Computed values

BeMg2O3 (space group Cmc21); r2SCAN; formation energy -2.87 eV per atom